compound & system & method & remark & result \\
\hline
clean Pt(111) & one impact of a neutral 6.8 eV Xe atom, 45° off-normal incidence, aimed along a line 0.92 Å from one top-layer Pt atom and 1.05 Å from another, substrate temperature 0 K, depths relative to the highest substrate atom, negative above it & r2SCAN molecular dynamics & one trajectory, not a mean & Ek(slab) after 1.3 fs 0.00 eV; Ek(slab) after 24 fs 0.00 eV; Ek(slab) after 44.4 fs 0.00 eV; Ek(slab) after 64.9 fs 0.00 eV; Ek(slab) after 85.6 fs 0.01 eV; Ek(slab) after 107.4 fs 0.11 eV \\
bare W(100) & one impact of a neutral 15 eV He atom, incident along the normal, on a line that passes 0.70 Å from W at the top and 1.64 Å from W 1.5 Å below the top, slab at 0 K, depths below the host's highest atom, negative above it & r2SCAN molecular dynamics & one trajectory, not a mean & Ek(slab) after 92.4 fs 0.24 eV \\
Si(100)-(2×1):Br with one Br per dimer Si atom & one impact of a neutral 15 eV Ar atom, incident along the normal, aimed at a point 0.1 Å from the middle of the widest gap between the top atoms, on a line that passes 1.90 Å from Si 1.2 Å below the top and 0.15 Å from Si 2.5 Å below the top, slab at 0 K, depths below the host's highest atom, negative above it & r2SCAN molecular dynamics & the total energy wasn't well conserved; one trajectory, not a mean & Ek(slab) after 49 fs 0.49 eV; Ek(slab) after 57.1 fs 0.58 eV; Ek(slab) after 76.8 fs 2.55 eV; Ek(slab) after 121.8 fs 4.45 eV; Ek(slab) after 289.8 fs 3.56 eV; Ek(slab) after 493.5 fs 5.73 eV \\
clean Cu(111) & one impact of a neutral 25 eV Ar atom, incidence along the surface normal, impact parameters of 0.71 Å and 1.90 Å with respect to two first-layer Cu atoms, surface temperature 0 K, depth counted downward from the top host atom & r2SCAN molecular dynamics & one trajectory, not a mean & Ek(slab) after 38 fs 13.19 eV; Ek(slab) after 52.6 fs 11.35 eV; Ek(slab) after 67.2 fs 11.30 eV; Ek(slab) after 80.5 fs 8.50 eV; Ek(slab) after 106.3 fs 6.83 eV; Ek(slab) after 119.2 fs 6.27 eV \\